DFT results

At the r2SCAN+rVV10 level, Ti28.7Bi2.7Si2.4O66.2 glass (remark: a learned potential made the glass) shows a harmonic specific heat at 100 K of 0.218 kJ/(kg K), a harmonic specific heat at 150 K of 0.349 kJ/(kg K), a harmonic specific heat at 200 K of 0.453 kJ/(kg K), a harmonic specific heat at 250 K of 0.532 kJ/(kg K), a harmonic specific heat at room temperature of 0.591 kJ/(kg K) and a harmonic specific heat at 400 K of 0.669 kJ/(kg K). At the r²SCAN level, glassy WNi (atomic ratio W:Ni = 76:24) (remark: a learned potential made the glass; some cells are partly ordered) shows a harmonic specific heat at 500 K of 0.159 kJ/(kg K) and a harmonic specific heat at 600 K of 0.160 kJ/(kg K). At the r2SCAN+rVV10 level, amorphous Si68Al32 oxynitride with 49% N (remark: a learned potential made the glass) shows a harmonic specific heat at 100 K of 0.200 kJ/(kg K), a harmonic specific heat at 150 K of 0.359 kJ/(kg K), a harmonic specific heat at 200 K of 0.502 kJ/(kg K), a harmonic specific heat at 250 K of 0.624 kJ/(kg K), a harmonic specific heat at room temperature of 0.726 kJ/(kg K) and a harmonic specific heat at 400 K of 0.877 kJ/(kg K). At the r2SCAN+rVV10 level, amorphous Ge30Se48Te22 (remark: a learned potential made the glass) shows a harmonic specific heat at 100 K of 0.201 kJ/(kg K), a harmonic specific heat at 150 K of 0.237 kJ/(kg K), a harmonic specific heat at 200 K of 0.255 kJ/(kg K), a harmonic specific heat at 250 K of 0.265 kJ/(kg K), a harmonic specific heat at room temperature of 0.270 kJ/(kg K) and a harmonic specific heat at 400 K of 0.276 kJ/(kg K). According to r²SCAN, WYN glass (atomic ratio W:Y:N = 72:15:13) (remark: a learned potential made the glass; the alloy has partly unmixed) has a harmonic specific heat at 500 K of 0.164 kJ/(kg K) and a harmonic specific heat at 600 K of 0.165 kJ/(kg K). At the r2SCAN+rVV10 level, Hf23.3Te10O66.7 glass (remark: a learned potential made the glass) shows a harmonic specific heat at 500 K of 0.344 kJ/(kg K) and a harmonic specific heat at 600 K of 0.355 kJ/(kg K). At the r²SCAN level, glassy CoTa (atomic ratio Co:Ta = 84:16) (remark: a learned potential made the glass; some cells are partly ordered) shows a harmonic specific heat at 500 K of 0.309 kJ/(kg K) and a harmonic specific heat at 600 K of 0.312 kJ/(kg K). At the r2SCAN+rVV10 level, Ti17.3Ta9.8Al5.5O67.4 glass (remark: a learned potential made the glass) shows a harmonic specific heat at 500 K of 0.566 kJ/(kg K) and a harmonic specific heat at 600 K of 0.589 kJ/(kg K).